compound	space group	case	method	total spin population on the Ga atoms [electrons]	total spin population on the Hg atoms [electrons]	total spin population on the O atoms [electrons]
beta-Ga2O3	C2/m	Hg on Ga's site, charge +1, spin 1, on the Ga site with 6 O at a mean 2.00 Å, about Cs symmetry	DD-PBE0 on HSE06 geometries	-0.01	0.41	1.60